Relaxed structures from a DFT study of N on O's site near the interface of SiO2 on Si(001)

They can include metastable forms and reference structures, such as a clean host or a free molecule. Learned potentials proposed many of the starting structures, and made any amorphous part.

A periodic cell (H6NO85Si166, charge -1), relaxed in r2SCAN:
258
Lattice="12.1738 0 0 0 12.1738 0 -0.3008 0.1299 29.8115" pbc="T T T"
O 0.973 8.327 0.03
O 10.748 3.592 0.143
O 5.954 6.121 0.103
Si 9.392 11.187 0.114
O 3.794 1.374 0.227
Si 2.469 8.946 0.426
Si 2.26 0.924 0.546
O 10.398 9.99 0.502
Si 5.299 1.975 0.622
Si 9.199 3.152 0.594
Si 4.496 5.531 0.64
Si 7.114 10.584 0.629
Si 0.07 4.028 0.675
Si 7.458 6.612 0.669
Si 11.745 7.683 0.685
O 9.951 0.197 1.056
Si 2.309 10.983 1.681
Si 3.522 7.327 1.829
Si 6.075 0.109 1.895
Si 7.204 8.596 1.922
Si 1.149 2.427 1.978
Si 8.364 4.886 1.963
Si 12.119 5.891 2.043
Si 10.902 9.415 1.973
Si 9.557 1.413 2.09
Si 4.789 3.711 2.081
Si 4.166 11.566 3.137
Si 5.324 8.016 3.237
Si 0.501 10.442 3.168
Si 10.193 5.519 3.329
Si 1.77 6.677 3.294
Si 9.016 9.096 3.349
Si 7.771 0.685 3.401
Si 11.484 1.847 3.356
Si 2.914 3.155 3.355
Si 6.61 4.288 3.398
Si 3.538 1.223 4.567
Si 5.979 6.18 4.638
Si 1.112 8.58 4.56
Si 4.732 9.811 4.622
Si 10.844 3.695 4.68
Si 2.338 4.932 4.745
Si 9.628 7.317 4.729
Si 8.419 10.979 4.663
Si 12.069 12.174 4.661
Si 7.188 2.482 4.766
Si 1.735 0.632 5.985
Si 5.324 1.837 6.018
Si 0.485 4.32 6.046
Si 4.188 5.537 6.042
Si 11.493 7.965 6.002
Si 2.919 9.171 5.981
Si 6.574 10.377 6.005
Si 10.244 11.573 6.028
Si 9.04 3.074 6.067
Si 7.786 6.735 6.054
Si 9.65 1.236 7.391
Si 1.118 2.466 7.36
Si 4.763 3.68 7.379
Si 8.409 4.903 7.409
Si 12.074 6.144 7.392
Si 3.55 7.361 7.381
Si 7.19 8.565 7.4
Si 10.857 9.762 7.396
Si 2.323 10.989 7.363
Si 5.969 12.2 7.379
Si 7.807 0.642 8.733
Si 11.474 1.863 8.739
Si 2.936 3.084 8.732
Si 10.247 5.526 8.749
Si 1.733 6.73 8.745
Si 0.507 10.394 8.746
Si 4.143 11.587 8.736
Si 6.582 4.275 8.759
Si 5.375 7.945 8.764
Si 9.025 9.154 8.763
Si -0.095 0.055 10.11
Si 3.542 1.254 10.09
Si 7.216 2.462 10.114
Si 10.88 3.697 10.106
Si 2.354 4.903 10.109
Si 5.971 6.099 10.132
Si 9.617 7.312 10.131
Si 1.104 8.554 10.088
Si 4.762 9.775 10.107
Si 8.419 11.002 10.099
Si 5.374 1.849 11.446
Si 2.931 9.14 11.44
Si 1.727 0.662 11.479
Si 9.046 3.106 11.468
Si 0.551 4.279 11.473
Si 4.152 5.498 11.518
Si 7.798 6.683 11.509
Si 11.461 7.928 11.455
Si 6.589 10.401 11.456
Si 10.243 11.628 11.456
Si 9.666 1.3 12.823
Si -0.05 6.104 12.812
Si 7.169 8.553 12.787
Si 10.818 9.768 12.768
Si 2.318 10.963 12.769
Si 5.98 12.226 12.828
Si 1.171 2.484 12.893
Si 4.793 3.642 12.851
Si 8.432 4.867 12.921
Si 3.516 7.35 12.854
Si 8.975 9.198 14.119
Si 0.487 10.322 14.093
Si 4.127 11.55 14.135
Si 7.815 0.749 14.162
Si 11.483 1.902 14.217
Si 10.344 5.51 14.194
Si 5.358 7.978 14.17
Si 3.038 3.011 14.289
Si 6.565 4.228 14.285
Si 1.722 6.697 14.253
Si 9.706 7.404 15.44
Si 8.359 11.066 15.437
Si -0.11 12.151 15.423
Si 5.967 6.167 15.5
Si 3.583 1.1 15.633
Si 10.916 3.71 15.649
Si 2.497 4.892 15.604
Si 1.04 8.544 15.568
Si 4.762 9.78 15.558
Si 7.141 2.393 15.754
Si 7.934 6.595 16.665
Si 10.269 11.438 16.726
Si 1.768 0.1 16.809
Si 2.821 9.348 16.833
Si 6.434 10.924 16.781
Si 8.88 3.555 16.897
Si 0.684 4.319 16.938
Si 11.237 8.461 16.894
Si 5.532 1.042 17.005
Si 4.297 5.574 17.027
O 8.284 5.067 17.145
O 10.72 9.957 17.268
O 2.314 10.819 17.335
O 0.399 5.778 17.605
H 4.786 4.348 17.728
H 10.023 0.151 17.894
O 7.842 7.623 17.931
O 1.258 0.767 18.204
O 1.063 3.355 18.206
O 3.06 8.419 18.18
O 6.887 10.162 18.18
O 9.219 3.1 18.437
O 11.334 7.839 18.402
Si 4.141 7.299 18.67
Si 11.709 6.341 18.847
Si 7.025 8.683 18.83
O 10.373 5.459 18.994
O 5.53 8.085 18.974
Si 1.596 2.087 19.054
Si 4.623 1.327 19.217
O 3.208 2.167 19.251
Si 9.674 4.139 19.606
O 4.355 12.003 19.829
O 5.647 2.125 20.191
O 0.425 6.328 20.174
O 3.728 6.711 20.152
O 7.824 8.831 20.222
O 0.801 1.965 20.457
O 10.777 3.398 20.486
O 8.414 4.631 20.459
H 2.175 10.967 20.605
O 6.092 5.736 20.808
O 8.026 1.488 21.11
H 2.447 7.937 21.095
O 8.707 11.158 21.149
Si 3.493 11.377 21.082
O 10.605 0.867 21.17
Si 11.555 2.191 21.195
Si 4.721 6.354 21.41
Si 6.564 2.032 21.523
Si 7.281 4.928 21.548
Si 8.136 9.699 21.554
Si 9.122 0.444 21.686
Si 0.57 6.932 21.664
O 1.742 8.04 21.743
O 4.25 10.11 21.743
O 6.72 3.523 22.129
O 11.36 7.636 22.083
O 3.353 0.355 22.212
O 5.067 7.697 22.223
O 4.029 5.231 22.336
O 6.756 9.794 22.376
O 9.242 9.03 22.496
O 5.871 1.07 22.635
O 0.841 5.655 22.618
Si 5.263 9.244 22.648
O 11.817 2.67 22.714
O 7.794 5.835 22.786
Si 4.347 1.132 23.219
O 3.9 2.678 23.17
O 10.009 4.593 23.175
Si 10.421 8.238 23.238
O 9.045 0.522 23.301
Si 3.903 4.222 23.6
Si 11.031 3.529 23.84
Si 8.988 5.648 23.87
O 9.754 7.045 24.112
Si 1.111 5.314 24.169
O 11.299 9.163 24.237
O 5.017 9.384 24.248
O 2.488 4.509 24.311
O 11.348 0.252 24.441
Si 9.896 0.943 24.608
O 4.278 0.442 24.685
O 10.126 2.536 24.725
O -0.065 4.343 24.727
O 5.086 4.465 24.678
O 1.156 6.698 24.984
O 1.743 11.976 24.961
O 4.983 6.991 25.177
O 8.454 5.078 25.268
Si 5.503 8.479 25.515
Si 0.264 12.162 25.596
O 7.12 8.544 25.692
Si 3.128 12.252 25.772
O 9.165 0.472 25.939
Si 5.044 5.543 25.892
Si 11.206 9.39 25.852
O 9.622 9.449 26.135
O -0.205 10.762 26.296
O 0.358 1.325 26.542
Si 1.151 7.377 26.453
O 2.299 8.517 26.477
O 11.902 8.141 26.633
Si 8.113 9.355 26.696
O 3.37 10.971 26.717
O 2.945 1.352 26.756
Si 7.906 5.058 26.79
O 3.731 5.255 26.761
O 6.362 5.539 26.801
O 7.509 10.854 26.842
O 4.844 8.921 26.929
Si 3.35 9.455 27.269
Si 8.395 12.158 27.258
O 7.928 3.577 27.386
Si 1.594 1.922 27.458
O 1.425 6.192 27.534
O 1.81 3.54 27.555
O 8.812 6.079 27.663
Si 2.523 4.997 27.791
O 7.534 1.129 27.951
O 8.206 8.615 28.13
O 9.451 11.637 28.372
Si 7.395 2.63 28.631
Si 8.76 7.234 28.813
O 3.007 9.373 28.848
O 1.252 1.242 28.89
N 5.878 2.796 29.23
H 6.037 10.474 29.195
H 0.501 4.549 29.277
O 3.163 5.172 29.265
O 10.287 7.444 29.373

A periodic cell (H6NO85Si166, charge -1), relaxed in r2SCAN:
258
Lattice="12.1738 0 0 0 12.1738 0 -0.3008 0.1299 29.8115" pbc="T T T"
O 0.98 8.332 0.026
O 3.77 1.573 0.124
O 5.951 6.16 0.097
Si 9.399 11.148 0.141
Si 5.272 2.267 0.354
Si 2.463 8.983 0.424
Si 2.28 1.01 0.499
O 10.483 10.003 0.489
Si 9.337 3.17 0.616
Si 11.751 3.844 0.644
Si 4.485 5.598 0.637
Si 7.486 6.541 0.654
Si 11.751 7.668 0.659
Si 7.184 10.393 0.692
O 6.155 1.023 0.925
O 9.899 0.152 1.115
Si 2.335 11.038 1.657
Si 3.51 7.363 1.831
Si 1.045 2.455 1.9
Si 12.065 5.798 1.932
Si 4.777 3.77 2.047
Si 8.404 4.842 1.972
Si 7.267 8.459 1.98
Si 10.948 9.406 1.969
Si 6.223 12.024 2.047
Si 9.575 1.406 2.115
Si 1.735 6.612 3.227
Si 0.538 10.439 3.162
Si 4.17 11.537 3.151
Si 2.874 3.152 3.272
Si 10.206 5.522 3.337
Si 5.336 7.975 3.253
Si 11.498 1.801 3.384
Si 6.619 4.255 3.375
Si 9.07 9.069 3.366
Si 7.849 0.644 3.507
Si 3.53 1.228 4.528
Si 1.123 8.536 4.522
Si 5.993 6.139 4.641
Si 4.758 9.78 4.631
Si 10.855 3.678 4.673
Si 2.345 4.906 4.711
Si 8.48 10.926 4.721
Si 12.092 12.14 4.685
Si 7.186 2.469 4.781
Si 9.662 7.3 4.757
Si 1.76 0.616 5.984
Si 5.311 1.826 6.008
Si 0.501 4.298 6.034
Si 4.19 5.507 6.029
Si 11.528 7.95 6.012
Si 2.928 9.13 5.964
Si 6.595 10.354 6.019
Si 9.049 3.066 6.068
Si 7.799 6.716 6.056
Si 10.287 11.539 6.072
Si 2.342 10.96 7.35
Si 9.661 1.223 7.392
Si 1.131 2.449 7.356
Si 4.762 3.661 7.379
Si 8.423 4.889 7.415
Si -0.075 6.122 7.392
Si 3.563 7.333 7.374
Si 7.203 8.541 7.409
Si 10.891 9.731 7.425
Si 5.973 12.188 7.37
Si 7.813 0.63 8.726
Si 11.487 1.85 8.738
Si 2.943 3.066 8.736
Si 10.265 5.513 8.748
Si 1.751 6.71 8.748
Si 4.155 11.562 8.731
Si 6.589 4.259 8.754
Si 5.383 7.922 8.765
Si 9.041 9.132 8.769
Si 0.538 10.377 8.757
Si 3.551 1.233 10.086
Si 7.224 2.448 10.111
Si 10.893 3.684 10.106
Si 2.366 4.885 10.115
Si 5.98 6.079 10.133
Si 9.632 7.294 10.137
Si 1.127 8.534 10.095
Si 4.774 9.755 10.106
Si 8.428 10.988 10.094
Si -0.08 12.216 10.11
Si 5.382 1.834 11.443
Si 2.947 9.125 11.447
Si 1.738 0.65 11.481
Si 9.055 3.094 11.464
Si 0.56 4.268 11.476
Si 4.164 5.483 11.523
Si 7.808 6.668 11.508
Si 11.476 7.917 11.457
Si 6.6 10.386 11.454
Si 10.252 11.617 11.451
Si 9.676 1.29 12.82
Si -0.039 6.093 12.815
Si 7.178 8.54 12.785
Si 10.826 9.758 12.766
Si 2.328 10.951 12.77
Si 5.989 12.213 12.825
Si 1.182 2.474 12.894
Si 4.802 3.627 12.852
Si 8.441 4.854 12.921
Si 3.529 7.335 12.86
Si 8.982 9.19 14.116
Si 0.493 10.315 14.091
Si 4.136 11.543 14.135
Si 7.823 0.741 14.158
Si 11.491 1.896 14.215
Si 10.35 5.504 14.193
Si 5.37 7.968 14.173
Si 3.046 3.002 14.292
Si 6.573 4.218 14.285
Si 1.732 6.687 14.257
Si 9.709 7.396 15.44
Si 8.364 11.06 15.433
Si -0.103 12.145 15.42
Si 5.976 6.157 15.503
Si 3.59 1.093 15.634
Si 10.926 3.706 15.646
Si 2.503 4.882 15.611
Si 1.045 8.537 15.565
Si 4.77 9.773 15.557
Si 7.148 2.384 15.751
Si 7.941 6.587 16.672
Si 10.275 11.432 16.722
Si 1.773 0.095 16.809
Si 2.826 9.345 16.826
Si 6.44 10.92 16.78
Si 8.889 3.546 16.89
Si 0.687 4.315 16.945
Si 11.241 8.455 16.889
Si 5.538 1.04 17.009
Si 4.304 5.567 17.03
O 8.294 5.058 17.145
O 10.726 9.952 17.262
O 2.321 10.815 17.332
O 0.413 5.774 17.619
H 4.793 4.345 17.737
H 10.028 0.145 17.89
O 7.846 7.611 17.942
O 1.259 0.757 18.205
O 1.054 3.345 18.21
O 3.061 8.415 18.172
O 6.897 10.156 18.175
O 9.233 3.086 18.426
O 11.329 7.833 18.397
Si 4.143 7.298 18.666
Si 7.028 8.679 18.832
Si 11.71 6.34 18.852
O 10.381 5.448 18.993
O 5.531 8.087 18.972
Si 1.587 2.078 19.059
Si 4.623 1.337 19.221
O 3.2 2.164 19.258
Si 9.67 4.13 19.598
O 4.366 12.011 19.832
O 3.717 6.719 20.147
O 5.639 2.146 20.195
O 0.411 6.348 20.188
O 7.822 8.838 20.227
O 8.39 4.627 20.42
O 0.783 1.953 20.457
O 10.757 3.39 20.496
H 2.174 10.984 20.595
O 6.074 5.749 20.793
O 8.015 1.517 21.128
H 2.462 7.933 21.072
O 8.673 11.183 21.149
Si 3.489 11.392 21.08
O 10.588 0.871 21.21
Si 11.544 2.191 21.208
Si 4.707 6.364 21.408
Si 6.552 2.064 21.531
Si 7.276 4.951 21.52
Si 8.122 9.717 21.555
Si 9.095 0.459 21.709
Si 0.572 6.972 21.668
O 1.769 8.052 21.731
O 4.237 10.125 21.75
O 6.713 3.558 22.131
O 11.386 7.722 22.083
O 3.342 0.38 22.2
O 5.054 7.707 22.221
O 4.016 5.246 22.339
O 6.742 9.799 22.378
O 9.24 9.071 22.498
O 5.851 1.111 22.646
O 0.813 5.698 22.634
Si 5.249 9.253 22.649
O 11.823 2.687 22.719
O 7.815 5.882 22.728
O 10.017 4.622 23.139
Si 4.323 1.16 23.217
O 3.863 2.703 23.182
Si 10.428 8.291 23.239
O 8.997 0.524 23.326
Si 3.877 4.248 23.611
Si 11.018 3.551 23.829
Si 8.999 5.687 23.82
O 9.772 7.075 24.086
Si 1.081 5.349 24.183
O 5.001 9.393 24.248
O 2.465 4.552 24.321
O 11.274 9.217 24.264
O 11.295 0.277 24.461
Si 9.846 0.975 24.626
O 4.248 0.458 24.678
O 10.085 2.57 24.698
O -0.09 4.365 24.731
O 5.057 4.486 24.691
O 1.115 6.728 25.004
O 1.702 12.017 24.957
O 8.44 5.126 25.208
O 4.99 7.011 25.212
Si 5.49 8.509 25.528
Si 0.227 12.207 25.603
O 7.104 8.604 25.719
Si 3.09 0.117 25.763
Si 5.038 5.554 25.915
Si 11.18 9.44 25.879
O 9.123 0.54 25.977
O 9.597 9.508 26.171
O -0.227 10.81 26.323
O 0.324 1.387 26.526
Si 1.12 7.412 26.471
O 2.273 8.547 26.484
O 2.914 1.411 26.724
Si 7.936 5.11 26.741
O 11.876 8.186 26.654
Si 8.086 9.417 26.731
O 3.325 11.016 26.719
O 3.717 5.287 26.784
O 6.374 5.523 26.794
O 4.818 8.972 26.927
O 7.476 10.916 26.888
O 8.078 3.636 27.345
Si 3.322 9.496 27.266
Si 8.354 12.229 27.302
Si 1.566 1.963 27.447
O 1.395 6.223 27.55
O 1.775 3.579 27.605
O 8.822 6.174 27.583
Si 2.501 5.037 27.81
O 7.504 1.218 27.988
O 8.176 8.667 28.164
O 9.408 11.69 28.411
Si 7.383 2.765 28.561
Si 8.753 7.266 28.791
O 2.997 9.407 28.847
O 1.237 1.219 28.851
N 5.835 3.144 28.972
H -0.222 4.25 29.084
O 3.124 5.225 29.289
O 10.279 7.479 29.346
H 6.006 10.405 29.307

A periodic cell (H6NO85Si166, charge -1), relaxed in r2SCAN:
258
Lattice="12.1738 0 0 0 12.1738 0 -0.3008 0.1299 29.8115" pbc="T T T"
O 0.968 8.33 0.011
O 5.957 6.111 0.116
O 8.188 11.093 0.126
O 3.822 1.445 0.161
Si 2.46 8.958 0.411
O 10.665 10.218 0.365
Si 2.295 0.972 0.509
Si 5.367 1.991 0.538
Si 4.488 5.542 0.639
Si 11.719 7.703 0.64
Si 7.444 6.63 0.698
Si 6.756 10.532 0.692
Si 9.632 3.353 0.815
Si 11.97 3.971 0.751
O 10.209 0.414 1.013
Si 2.322 11.021 1.664
Si 3.511 7.34 1.823
Si 5.994 0.161 1.942
Si 10.936 9.516 1.855
Si 1.14 2.463 1.954
Si 4.836 3.713 2.035
Si 8.42 4.963 2.012
Si 12.106 5.915 2.015
Si 7.143 8.587 1.956
Si 9.709 1.474 2.164
Si 0.519 10.458 3.156
Si 4.127 11.601 3.184
Si 7.815 0.699 3.334
Si 2.94 3.172 3.312
Si 1.765 6.681 3.278
Si 5.295 8.002 3.273
Si 9.034 9.169 3.252
Si 6.64 4.29 3.383
Si 10.232 5.587 3.381
Si 11.583 1.862 3.463
Si 1.125 8.593 4.548
Si 3.518 1.257 4.587
Si 5.989 6.174 4.643
Si 4.732 9.827 4.633
Si 8.436 11.006 4.629
Si 7.22 2.479 4.738
Si 10.878 3.737 4.714
Si 2.364 4.941 4.724
Si 9.644 7.41 4.707
Si 12.111 12.158 4.708
Si 1.754 0.645 6.03
Si 5.345 1.85 6
Si 4.2 5.542 6.045
Si 7.804 6.777 6.032
Si 11.506 8.008 6.003
Si 2.922 9.184 5.987
Si 6.593 10.399 5.988
Si 10.248 11.588 6.028
Si 9.053 3.095 6.064
Si 0.523 4.347 6.06
Si 5.982 0.042 7.37
Si 9.659 1.256 7.391
Si 1.126 2.487 7.38
Si 4.779 3.686 7.375
Si 8.424 4.936 7.391
Si 12.089 6.176 7.39
Si 3.56 7.373 7.381
Si 7.199 8.59 7.394
Si 10.865 9.789 7.407
Si 2.342 10.996 7.387
Si 7.815 0.66 8.731
Si 11.477 1.882 8.749
Si 2.955 3.095 8.738
Si 6.598 4.3 8.749
Si 10.259 5.545 8.742
Si 1.743 6.752 8.75
Si 4.165 11.598 8.745
Si 5.385 7.964 8.761
Si 9.032 9.171 8.766
Si 0.515 10.417 8.758
Si -0.088 0.076 10.121
Si 3.553 1.265 10.097
Si 7.225 2.483 10.11
Si 10.882 3.717 10.11
Si 2.362 4.917 10.108
Si 5.979 6.116 10.129
Si 9.624 7.327 10.131
Si 1.11 8.572 10.095
Si 4.776 9.788 10.114
Si 8.425 11.02 10.102
Si 5.384 1.865 11.448
Si 2.938 9.158 11.442
Si 1.735 0.678 11.487
Si 9.05 3.121 11.473
Si 0.558 4.293 11.473
Si 4.16 5.513 11.518
Si 7.804 6.697 11.51
Si 11.466 7.94 11.46
Si 6.6 10.415 11.464
Si 10.248 11.645 11.463
Si 5.984 0.066 12.835
Si 9.668 1.315 12.833
Si -0.048 6.114 12.815
Si 7.175 8.565 12.792
Si 10.822 9.781 12.773
Si 2.322 10.976 12.774
Si 1.172 2.5 12.899
Si 4.794 3.654 12.854
Si 8.431 4.881 12.927
Si 3.518 7.365 12.852
Si 8.981 9.209 14.125
Si 0.491 10.335 14.097
Si 4.129 11.561 14.142
Si 7.817 0.759 14.173
Si 11.484 1.92 14.228
Si 10.344 5.519 14.199
Si 5.358 7.991 14.168
Si 3.038 3.023 14.295
Si 6.563 4.237 14.29
Si 1.725 6.711 14.253
Si 9.712 7.414 15.444
Si 8.358 11.072 15.447
Si -0.109 12.163 15.427
Si 5.956 6.178 15.496
Si 3.576 1.107 15.64
Si 2.492 4.906 15.606
Si 1.044 8.556 15.571
Si 4.76 9.787 15.565
Si 10.907 3.725 15.666
Si 7.137 2.4 15.765
Si 7.926 6.608 16.649
Si 10.269 11.45 16.729
Si 1.763 0.103 16.822
Si 2.822 9.35 16.847
Si 6.432 10.924 16.793
Si 8.864 3.57 16.919
Si 0.678 4.339 16.942
Si 11.242 8.475 16.899
Si 5.528 1.039 17.006
Si 4.291 5.579 17.031
O 8.262 5.081 17.135
O 10.724 9.971 17.27
O 2.313 10.823 17.345
O 0.407 5.788 17.636
H 4.785 4.346 17.716
H 10.024 0.166 17.896
O 7.832 7.642 17.908
O 1.247 0.765 18.219
O 1.061 3.353 18.188
O 3.057 8.419 18.195
O 6.868 10.164 18.199
O 11.35 7.862 18.41
O 9.172 3.142 18.474
Si 4.13 7.289 18.69
Si 7.013 8.675 18.831
Si 11.694 6.359 18.859
O 10.341 5.497 18.966
O 5.526 8.066 18.983
Si 1.594 2.098 19.05
Si 4.605 1.314 19.209
O 3.205 2.174 19.231
Si 9.664 4.187 19.624
O 4.319 11.996 19.826
O 5.621 2.111 20.186
O 0.368 6.326 20.213
O 3.728 6.69 20.169
O 7.819 8.786 20.22
O 0.817 2.01 20.465
O 10.803 3.454 20.466
O 8.455 4.691 20.541
H 2.127 10.999 20.623
O 6.089 5.68 20.866
O 10.613 0.88 21.001
O 7.995 1.362 20.977
O 8.812 11.059 21.133
Si 3.46 11.374 21.086
Si 11.542 2.211 21.155
H 2.32 7.996 21.193
Si 4.719 6.333 21.431
Si 6.58 1.956 21.48
Si 9.162 0.399 21.556
Si 7.282 4.882 21.616
Si 8.124 9.653 21.554
Si 0.482 6.882 21.724
O 4.186 10.073 21.722
O 1.601 8.043 21.829
O 6.786 3.425 22.115
O 3.363 0.338 22.234
O 11.233 7.48 22.18
O 5.081 7.692 22.214
O 6.71 9.85 22.306
O 4.008 5.234 22.373
O 5.898 0.999 22.603
O 0.827 5.594 22.639
O 9.121 8.901 22.556
Si 5.243 9.248 22.62
O 11.728 2.628 22.703
O 7.704 5.727 22.931
O 9.135 0.566 23.156
Si 4.39 1.103 23.218
O 3.972 2.657 23.164
O 9.925 4.519 23.298
Si 10.293 8.114 23.321
Si 3.902 4.194 23.614
Si 10.996 3.464 23.886
Si 8.884 5.529 24.036
Si 1.1 5.244 24.188
O 9.63 6.954 24.249
O 5.006 9.386 24.222
O 11.459 0.218 24.317
O 2.466 4.415 24.307
O 11.187 9.087 24.261
Si 9.98 0.849 24.491
O 4.338 0.43 24.695
O -0.076 4.274 24.744
O 5.062 4.463 24.707
O 10.161 2.426 24.796
O 1.81 11.962 24.924
O 1.159 6.621 25.016
O 5.081 6.997 25.182
O 8.372 4.902 25.426
Si 5.53 8.513 25.499
Si 0.319 12.138 25.527
O 9.232 0.151 25.699
O 7.135 8.694 25.666
Si 3.17 12.249 25.767
Si 5.025 5.554 25.909
Si 11.201 9.373 25.866
O -0.166 10.743 26.226
O 9.651 9.457 26.273
O 0.39 1.297 26.489
Si 1.152 7.348 26.464
O 2.314 8.479 26.465
O -0.256 8.132 26.636
O 2.968 1.363 26.733
O 3.655 5.328 26.718
O 3.37 10.968 26.724
Si 8.121 9.382 26.765
O 6.282 5.463 26.889
O 4.848 8.926 26.911
Si 7.776 4.805 26.971
O 7.599 10.89 27.058
Si 8.497 12.253 27.124
Si 3.349 9.442 27.254
O 7.653 1.411 27.363
Si 1.602 1.915 27.425
O 1.796 3.539 27.562
O 1.38 6.188 27.586
Si 2.498 5.005 27.791
O 8.726 5.86 27.818
O 8.129 8.481 28.1
Si 7.435 2.778 28.274
O 9.656 12.051 28.25
Si 8.719 7.144 28.824
O 2.996 9.359 28.83
O 1.265 1.23 28.857
N 6.053 2.676 29.163
O 8.828 2.934 29.171
H -0.074 4.355 29.165
O 3.173 5.161 29.254
O 10.258 7.439 29.337
H 5.572 10.362 29.349
Si 9.437 11.601 29.78
